Task: estimate the DFT-PBEsol result for RbCsAgAu3P2 (Cm, #8).
Answer: E_form -0.3 eV per atom

Q: What does r2SCAN+SOC give for HfWCS (P-6m2)?
A: The E_form is -0.7 eV per atom.

Q: What does WC give for LiLuSiCO6 (R3)?
A: The E_form is -2.4 eV per atom.

Q: What does r2SCAN+D3(BJ)-ATM give for BeCdZn2S4 (R3m, #160) (remark: doubtful: it includes the strain energy of another functional's geometry)?
A: The E_form is -1.0 eV per atom.

Q: What does RPA@r2SCAN give for dihafnium nitride (I4_1/amd, #141)?
A: The E_form is -1.2 eV per atom.

Q: What does DFT-HSE06 give for Ni2CuAl3 (P-3m1)?
A: The E_form is -0.6 eV per atom.

Task: estimate the PET-OMAD-S (machine-learned potential) result for Ta2Pd (P4/nmm, #129).
Answer: E_form -0.3 eV per atom

Q: What does DFT-HSE06 give for Cd7S2Se2Te3 (C2/m, #12)?
A: The E_form is -0.5 eV per atom.

Q: What does DFT (LDA) give for BaLuO6Cl (P312, #149) (remark: doubtful: it includes the strain energy of another functional's geometry)?
A: The E_form is -1.7 eV per atom.

Q: What does MACE-MPA-0 (machine-learned potential) give for HfZrN2O (I4mm, #107)?
A: The E_form is -2.2 eV per atom.

Q: What does SevenNet-0 (machine-learned potential) give for PbCdSn2Se4 (Pmmm, #47)?
A: The E_form is -0.5 eV per atom.

Q: What does DFT-r2SCAN give for AuCrSe2 (R3m, #160)?
A: The E_form is -0.4 eV per atom.

Q: What does DFT-PBEsol give for La4Y4BiSb3 (I4mm, #107)?
A: The E_form is -0.9 eV per atom.

Q: What does DFT-r2SCAN give for Rb2ICl (Amm2)?
A: The E_form is -2.0 eV per atom.

Task: estimate the RPA@r2SCAN result for TaIr (P4/mmm).
Answer: E_form -0.6 eV per atom

Task: estimate the PET-OMat-S (machine-learned potential) result for ZrTi3Zn2N2 (Pm, #6).
Answer: E_form -1.0 eV per atom

Q: What does PET-MAD-S 1.6 (machine-learned potential) give for In2Ga2SbAs3 (C2, #5)?
A: The E_form is -0.3 eV per atom.

Task: estimate the optB88-vdW result for Ta2TiAl9 (Fmmm, #69).
Answer: E_form -0.4 eV per atom

Q: What does rVV10 give for FeC2N2S2 (P-1, #2)?
A: The E_form is 0.1 eV per atom.

Q: What does DFT (LDA) give for Sn2Se3Te (P-6m2) (remark: doubtful: it includes the strain energy of another functional's geometry)?
A: The E_form is -0.1 eV per atom.

Q: What does vdW-DF3-opt1 give for Mg2Cd3SeTe4 (R3m, #160) (remark: doubtful: it includes the strain energy of another functional's geometry)?
A: The E_form is -0.6 eV per atom.

Task: estimate the DFT-r2SCAN result for Mg2Hg2S3Se (R3m, #160).
Answer: E_form -0.9 eV per atom

Q: What does PET-OMat-S (machine-learned potential) give for MoRu3Al2 (Cmmm, #65)?
A: The E_form is -0.4 eV per atom.

Q: What does RPA@r2SCAN give for potassium metaborate (I-42d, #122)?
A: The E_form is -2.3 eV per atom.
Experiment gives KBO2 (trigonal, R-3c) a formation enthalpy of -982 kJ/mol.